Calculated properties

TiPdCu (space group #107), fixed HfPdCu cell by DFT-r2SCAN → (ρλ)_ab 14.58 10⁻¹⁶ Ω m², bulk resistivity × MFP, c direction 19.33 10⁻¹⁶ Ω m²
NbPt2Al3 (space group #123) by DFT-PBEsol → (ρλ)_ab 14.79 10⁻¹⁶ Ω m², bulk resistivity × MFP, c direction 17.93 10⁻¹⁶ Ω m², Poisson's ratio ν_H in the Hill approximation 0.360, isotropic aggregate V_P 4.972 km/s, speed of sound (shear waves, polycrystal) 2.328 km/s, Debye temperature from elastic constants 316.5 K
TaW2N3 (space group R32) by DFT-PBEsol → (ρλ)_ab 7.347 10⁻¹⁶ Ω m², bulk resistivity × MFP, c direction 6.765 10⁻¹⁶ Ω m², Poisson's ratio ν_H in the Hill approximation 0.277, isotropic aggregate V_P 6.446 km/s, speed of sound (shear waves, polycrystal) 3.581 km/s, Debye temperature from elastic constants 546.9 K
Zr2CO (space group R-3m), at 2 GPa by DFT-PBEsol → (ρλ)_ab 8.988 10⁻¹⁶ Ω m², bulk resistivity × MFP, c direction 23.61 10⁻¹⁶ Ω m²
RhZn2Ga (space group #123), fixed RhCu2Ga cell by DFT-r2SCAN → (ρλ)_ab 8.009 10⁻¹⁶ Ω m², bulk resistivity × MFP, c direction 7.802 10⁻¹⁶ Ω m²
ordered Mg0.5Cd0.5Cu (space group #139), fixed MgAgCu2 cell by DFT-r2SCAN → (ρλ)_ab 8.954 10⁻¹⁶ Ω m², bulk resistivity × MFP, c direction 8.127 10⁻¹⁶ Ω m²
Ca3In2Al (space group #123) by DFT-PBEsol → (ρλ)_ab 12.66 10⁻¹⁶ Ω m², bulk resistivity × MFP, c direction 13.15 10⁻¹⁶ Ω m², Poisson's ratio ν_H in the Hill approximation 0.260
BaMg2Cu2 (space group #139) by DFT-PBEsol → (ρλ)_ab 13.84 10⁻¹⁶ Ω m², bulk resistivity × MFP, c direction 12.65 10⁻¹⁶ Ω m², Poisson's ratio ν_H in the Hill approximation 0.315, isotropic aggregate V_P 3.786 km/s, speed of sound (shear waves, polycrystal) 1.968 km/s, Debye temperature from elastic constants 231.5 K
TiRh2Cu (space group P4/mmm) by DFT-r2SCAN → (ρλ)_ab 8.163 10⁻¹⁶ Ω m², bulk resistivity × MFP, c direction 15.10 10⁻¹⁶ Ω m²
CoCu2In (space group #123) by DFT-r2SCAN (remark: doubtful: the run may have ended in a false, metastable or unconverged electronic or spin state) → (ρλ)_ab 13.10 10⁻¹⁶ Ω m², bulk resistivity × MFP, c direction 26.59 10⁻¹⁶ Ω m²
LaScPd2Ga2 (space group P-3m1) by DFT-PBEsol → (ρλ)_ab 16.52 10⁻¹⁶ Ω m², bulk resistivity × MFP, c direction 13.77 10⁻¹⁶ Ω m², Poisson's ratio ν_H in the Hill approximation 0.400
CaLa2In (space group #123) by DFT-PBEsol → (ρλ)_ab 13.53 10⁻¹⁶ Ω m², bulk resistivity × MFP, c direction 29.42 10⁻¹⁶ Ω m²
Y3AuZn2 (space group #164) by DFT-PBEsol → (ρλ)_ab 14.65 10⁻¹⁶ Ω m², bulk resistivity × MFP, c direction 28.25 10⁻¹⁶ Ω m², Poisson's ratio ν_H in the Hill approximation 0.301, isotropic aggregate V_P 4.071 km/s, speed of sound (shear waves, polycrystal) 2.174 km/s, Debye temperature from elastic constants 257.9 K
TiCuAl2 (space group #160) by DFT-PBEsol → (ρλ)_ab 13.25 10⁻¹⁶ Ω m², bulk resistivity × MFP, c direction 71.46 10⁻¹⁶ Ω m², Poisson's ratio ν_H in the Hill approximation 0.297, isotropic aggregate V_P 6.354 km/s, speed of sound (shear waves, polycrystal) 3.412 km/s, Debye temperature from elastic constants 463.1 K
Zr2InMg (space group #123), fixed Zr2InAl cell by DFT-PBEsol → (ρλ)_ab 9.239 10⁻¹⁶ Ω m²
LaYGa2In2 (space group #164) by DFT-PBEsol → (ρλ)_ab 19.57 10⁻¹⁶ Ω m², bulk resistivity × MFP, c direction 13.42 10⁻¹⁶ Ω m², Poisson's ratio ν_H in the Hill approximation 0.266, isotropic aggregate V_P 3.819 km/s, speed of sound (shear waves, polycrystal) 2.156 km/s, Debye temperature from elastic constants 249.4 K
SrMg3Pd2 (space group #191) by DFT-PBEsol → (ρλ)_ab 17.30 10⁻¹⁶ Ω m², bulk resistivity × MFP, c direction 9.468 10⁻¹⁶ Ω m², Poisson's ratio ν_H in the Hill approximation 0.285, isotropic aggregate V_P 4.463 km/s, speed of sound (shear waves, polycrystal) 2.449 km/s, Debye temperature from elastic constants 292.4 K
ordered Hf0.5Zr0.5Ge (space group #166), fixed HfTiGe2 cell by DFT-PBEsol → (ρλ)_ab 37.28 10⁻¹⁶ Ω m², bulk resistivity × MFP, c direction 26.87 10⁻¹⁶ Ω m²
YNiGa2 (space group #166), fixed YNiSi2 cell by DFT-r2SCAN → (ρλ)_ab 10.16 10⁻¹⁶ Ω m², bulk resistivity × MFP, c direction 29.43 10⁻¹⁶ Ω m²
Ti2InN (space group #160) by DFT-PBEsol → (ρλ)_ab 15.14 10⁻¹⁶ Ω m², bulk resistivity × MFP, c direction 20.66 10⁻¹⁶ Ω m², relative energy vs. the P63/mmc polymorph 24.24 meV per atom
SrCuGe (space group P-6m2) by DFT-PBEsol → (ρλ)_ab 10.96 10⁻¹⁶ Ω m²
BaScAu2 (space group #123) by DFT-r2SCAN → (ρλ)_ab 12.43 10⁻¹⁶ Ω m², bulk resistivity × MFP, c direction 10.63 10⁻¹⁶ Ω m²
NbPd2Al (space group #123) by DFT-r2SCAN → (ρλ)_ab 7.827 10⁻¹⁶ Ω m², bulk resistivity × MFP, c direction 14.51 10⁻¹⁶ Ω m²
LaCoNiB2 (space group #119) by DFT-PBEsol → (ρλ)_ab 17.51 10⁻¹⁶ Ω m², bulk resistivity × MFP, c direction 9.901 10⁻¹⁶ Ω m², Poisson's ratio ν_H in the Hill approximation 0.255, isotropic aggregate V_P 5.969 km/s, speed of sound (shear waves, polycrystal) 3.424 km/s, Debye temperature from elastic constants 483.8 K
Pt2Sn (space group I4/mmm) by DFT-PBEsol → (ρλ)_ab 10.76 10⁻¹⁶ Ω m², bulk resistivity × MFP, c direction 7.702 10⁻¹⁶ Ω m²
ordered Ba0.5Sr0.5 (space group #187) by DFT-r2SCAN → (ρλ)_ab 44.10 10⁻¹⁶ Ω m², bulk resistivity × MFP, c direction 28.60 10⁻¹⁶ Ω m²
SrRh2Zn (space group #166) by DFT-r2SCAN → (ρλ)_ab 16.80 10⁻¹⁶ Ω m², bulk resistivity × MFP, c direction 187.8 10⁻¹⁶ Ω m²
Ti2Ru3 (space group #139) by DFT-PBEsol → (ρλ)_ab 8.869 10⁻¹⁶ Ω m², bulk resistivity × MFP, c direction 15.99 10⁻¹⁶ Ω m², Poisson's ratio ν_H in the Hill approximation 0.307, isotropic aggregate V_P 6.427 km/s, speed of sound (shear waves, polycrystal) 3.393 km/s, Debye temperature from elastic constants 467.8 K
TaRuAl (space group #107), fixed MoRuAl cell by DFT-r2SCAN → (ρλ)_ab 12.31 10⁻¹⁶ Ω m², bulk resistivity × MFP, c direction 13.11 10⁻¹⁶ Ω m²
HfNb2Al (space group #123), fixed TaNb2Al cell by DFT-r2SCAN → (ρλ)_ab 11.31 10⁻¹⁶ Ω m², bulk resistivity × MFP, c direction 8.865 10⁻¹⁶ Ω m²
Pt2LiB (space group P-3m1) by DFT-r2SCAN → (ρλ)_ab 13.79 10⁻¹⁶ Ω m², bulk resistivity × MFP, c direction 32.20 10⁻¹⁶ Ω m²
Nb2PtPd (space group #139), fixed Nb2PtNi cell by DFT-PBEsol → (ρλ)_ab 7.463 10⁻¹⁶ Ω m², bulk resistivity × MFP, c direction 8.030 10⁻¹⁶ Ω m²